Calculated properties

Formula; Symmetry; Functional; Mean density of states in a window of roughly ±0.2 eV centred on E_F [states/eV per atom]
Si; P63/mmc; DFT-PBEsol; 0.406